Compound & Theory & Remark & Activation enthalpy at 298 K (one step) [kJ/mol] \\
\hline
gas-phase reaction CH3N(CH3)CH2CH2NCH2 → HN(CH3)2 + CH2CHNCH2 & r2SCAN-D4//PBE0-D3(BJ) & the same calculation in ωB97M-V missed its lab check on main-group barriers & 203.0 \\